{"compound": "Ba₂Zn₃AlSn₄", "space_group": "P4̄m2", "method": "r2SCAN meta-GGA", "intensity reflection coefficient at 450 nm [%]": 60, "intensity reflection coefficient at 550 nm [%]": 55, "intensity reflection coefficient at 633 nm [%]": 55, "intensity reflection coefficient at 650 nm [%]": 55}
{"compound": "C₁₂H₁₆N₂O₄S₂", "space_group": "P2₁", "method": "r2SCAN+rVV10", "effective hole mass parallel to b [m0]": 16}
{"compound": "HfTi4Al", "space_group": "Cmmm", "method": "r2SCAN meta-GGA", "elastic stiffness constant C44 [GPa]": 65.7, "elastic stiffness constant C55 [GPa]": 100, "elastic stiffness constant C66 [GPa]": 65.7}
{"compound": "Cs₂Cu₃MnF₁₂", "space_group": "R3̄m", "method": "r2SCAN+U", "calculated E_g [eV]": 2.70}
{"compound": "C₂₄H₂₀BCs (cesium tetraphenylborate)", "space_group": "I4̄2m", "method": "r2SCAN+rVV10", "shortest C–H distance [Å]": 1.08, "shortest C–C bond length [Å]": 1.39, "shortest B–C distance [Å]": 1.64, "shortest Cs–C distance [Å]": 3.40}
{"compound": "Y(SH)S", "space_group": "P2₁/m", "method": "r2SCAN shifted to the HSE06 gap", "E_onset (direct absorption, α = 1/μm) [eV]": 3.40, "calculated absorption onset relative to the band gap [eV]": 0.36, "E_onset (direct absorption, α = 10/μm) [eV]": 4.01, "α at 589 nm (direct transitions only) [per μm]": 0.00, "ideal solar cell efficiency for a 0.5 μm thick absorber with direct absorption only [%]": 1.8}
{"compound": "ScMn₂GeC", "space_group": "Cmcm", "method": "r2SCAN meta-GGA", "logarithmic volume derivative of the magnetic moment": 1.48, "bulk modulus [GPa]": 104}
{"compound": "La5Fe3In2", "space_group": "I213", "method": "r2SCAN meta-GGA", "DOS at E_F [per eV per atom]": 0.82}